DFT results

DFT-PBEsol gives the Ba-Mg-Au compound Ba2MgAu [No. 123] a mean density of states in a window of roughly ±0.2 eV centred on EF of 1.068 states/eV per atom, a Voigt–Reuss–Hill shear modulus of 12.46 GPa, a Young's modulus (Voigt–Reuss–Hill average) of 32.10 GPa, an elastic stiffness coefficient c11 of 42.46 GPa, an elastic stiffness coefficient c12 of 18.28 GPa and an elastic stiffness coefficient c13 of 19.37 GPa.
DFT-r2SCAN gives a (1 0 0) slab of La-Pd-Ga-Al compound LaPdGaAl2 [No. 44] (film thickness 8.6 Å) a mean density of states in a window of roughly ±0.2 eV centred on EF of 0.643 states/eV per atom.
DFT-r2SCAN gives a (0001) slab of Rh-Pt-Al compound RhPt2Al4 [No. 166] (film thickness 13.7 Å) a mean density of states in a window of roughly ±0.2 eV centred on EF of 0.122 states/eV per atom.
HSE12s predicts that a (110) film of MgZrZn2 (about 12 Å thick, with Hf for the outermost Mg) has a mean density of states in a window of roughly ±0.2 eV centred on EF of 0.530 states/eV per atom.
r²SCAN+SOC gives a (0001) slab of lanthanum palladium phosphide La2Pd6P [No. 166] (film thickness 11.3 Å) a mean density of states in a window of roughly ±0.2 eV centred on EF of 0.350 states/eV per atom.
DFT-r2SCAN gives the (100) surface of Zr2VSi2 [P4/mbm] (6.6 Å film) a mean density of states in a window of roughly ±0.2 eV centred on EF of 0.374 states/eV per atom, a DOS spin polarization near EF of -29.34 % and a maximum local spin moment of 2.286 μB.
DFT-PBEsol gives a (1 0 0) slab of nickel zinc oxide Ni4ZnO5 [No. 12] (film thickness 12.8 Å) (remark: not the ground state; doubtful: the cells may be in different spin or electronic states, so their differences needn't come from the stated change) a mean density of states in a window of roughly ±0.2 eV centred on EF of 0.309 states/eV per atom.
BLYP predicts that the calcium platinum palladium phosphide Ca2Pt2Pd2P3 [No. 119] has a mean density of states in a window of roughly ±0.2 eV centred on EF of 0.409 states/eV per atom.
DFT-PBEsol gives the (110) surface of MgScRhZn [F-43m] (11.3 Å film) a mean density of states in a window of roughly ±0.2 eV centred on EF of 0.718 states/eV per atom.
DFT-r2SCAN predicts that the strontium lanthanum iridium germanide SrLaIr2Ge4 [No. 38] has a mean density of states in a window of roughly ±0.2 eV centred on EF of 0.450 states/eV per atom.
r²SCAN+D3(BJ) predicts that the (001) surface of Pd4Ag5 [I4/mmm] (4.0 Å film) (remark: doubtful) has a mean density of states in a window of roughly ±0.2 eV centred on EF of 0.517 states/eV per atom.
DFT (LDA) predicts that a (0 1 0) slab of Au-Ga-Sn compound Au2GaSn2 [No. 36] (film thickness 6.5 Å) has a mean density of states in a window of roughly ±0.2 eV centred on EF of 0.273 states/eV per atom.